Pb4Se4SnTe (Cm); PET-OMat-S (machine-learned potential); atomic volume: 30.6 Å^3/atom